Simulation summary

Within HSE06 on r2SCAN geometries, AlP:Be (F-43m, [Be] = 1.5×10²¹ cm⁻³, 6.25% of the Al sublattice) (periodic array of neutral dopants, at the undoped r2SCAN lattice, no spin-orbit coupling) (remark: this method missed its lab check) is found to have an optical (conductivity) effective mass of holes of 0.625 m_0 and a plasma energy E_p without background dielectric screening of 1.83 eV.